Computed values

Compound & Space group & Case & Method & Remark & Result \\
\hline
rutile tin dioxide & No. 136 & Ga-on-Sn substitution, charge -1 & r2SCAN + T-matrix & not checked against measurements; the defect's scattering is probably a little low; a charged defect's resonance can depend on the cell's size & lowest frequency of resonant phonon scattering, identified from phase shifts, sharp or broad 4.2 THz \\
amorphous ternary oxide containing indium and zinc in a mole ratio of 1 to 3 & - & O atom (bonded to 1 In and 3 Zn; 2.91 Å from the defect) (the higher in coupling of 2 such) at an O vacancy holding two H (charge 0; as two H on metals; the missing O was bonded to 4 Zn; nearest metals Zn at 1.7 Å, Zn at 2.0 Å, Zn at 2.5 Å, Zn at 3.1 Å and Zn at 3.4 Å) & r2SCAN & such values missed their lab check; a learned potential made the glass; includes a lasting rearrangement of the glass & ¹⁷O quadrupole coupling constant (C_Q) 2.21 MHz; EFG asymmetry parameter η 0.83 \\